Q: What does r2SCAN+rVV10, without spin-orbit coupling, over all directions give for LiN3 (C2/m)?
A: The me* is 1.39 m₀.

Q: What does r2SCAN+rVV10, without spin-orbit coupling, over all directions give for K2Nb3F9 (C2/m) (remark: or more)?
A: The me* is 50.00 m₀.

Task: estimate the r2SCAN+rVV10 result for monoclinic cobalt diarsenide.
Answer: me* 0.87 m₀

Task: estimate the HSE06 with spin-orbit coupling where it matters, over all directions result for orthorhombic tin tungstate.
Answer: me* 1.37 m₀

Q: What does HSE06 with spin-orbit coupling where it matters, over all directions give for MgGa₂SnN₄ (I4̄2m)?
A: The me* is 0.19 m₀.

Q: What does HSE06 with spin-orbit coupling where it matters, over all directions give for Ba3WO6 (Fm-3m)?
A: The me* is 0.69 m₀.

Task: estimate the r2SCAN, without spin-orbit coupling, over all directions result for boron monoselenide (BSe) (R3̄m).
Answer: me* 0.37 m₀

Task: estimate the r2SCAN+rVV10 result for hexagonal lithium iodide.
Answer: me* 0.36 m₀

Q: What does HSE06 with spin-orbit coupling where it matters, over all directions give for CaZr₄O₉ (C2/m)?
A: The me* is 1.32 m₀.

Task: estimate the HSE06 with spin-orbit coupling where it matters, over all directions result for huntite-type terbium gallium borate (remark: without spin-orbit coupling).
Answer: me* 0.56 m₀

Q: What does HSE06 with spin-orbit coupling where it matters, over all directions give for In₃TaO₇ (P1̄)?
A: The me* is 0.32 m₀.

Task: estimate the r2SCAN result for Zn4SeS3 (R3m).
Answer: me* 0.19 m₀

Q: What does r2SCAN, without spin-orbit coupling, over all directions give for CdGeN2 (Pna21)?
A: The me* is 0.16 m₀.

Task: estimate the r2SCAN, over all directions result for SrCaPb (Pnma).
Answer: me* 0.26 m₀

Q: What does r2SCAN+rVV10 give for cesium tetraperoxotungstate (Cs₂W(O₂)₄) (P2₁/c)?
A: The me* is 18.87 m₀.

Q: What does HSE06 with spin-orbit coupling where it matters, over all directions give for Ca₃Al₂P₄ (C2/c) (carriers: electrons)?
A: The me* is 0.81 m₀.